First-principles data

[harmonic transition-state theory on RPBE//rev-vdW-DF2] NH2_ad + O_ad → NH_ad + OH_ad on TaN(10-11) (ε phase, N-terminated) (remark: the barrier may be too low, as DFT didn't follow the whole path; a much lower path may exist): common logarithm of the rate constant of the forward reaction in s⁻¹ per site, at 200 °C and unit coverages = -2.4, common logarithm of the rate constant of the forward reaction in s⁻¹ per site, at 300 °C and unit coverages = 0.2, common logarithm of the rate constant of the forward reaction in s⁻¹ per site, at 400 °C and unit coverages = 2.1, log10 of the site-normalized backward rate constant in s⁻¹ at unit coverages, 300 °C = 4.3
[harmonic transition-state theory on optB88-vdW//rev-vdW-DF2] the reaction HI* + O* → OH* + I* on Ru(0001) (remark: the same calculation in rev-vdW-DF2 missed its lab check on barriers): common logarithm of the rate constant of the forward reaction in s⁻¹ per site, at 200 °C and unit coverages = 12.2, common logarithm of the rate constant of the forward reaction in s⁻¹ per site, at 300 °C and unit coverages = 12.2, common logarithm of the rate constant of the forward reaction in s⁻¹ per site, at 400 °C and unit coverages = 12.2, log10 of the site-normalized backward rate constant in s⁻¹ at unit coverages, 300 °C = -0.5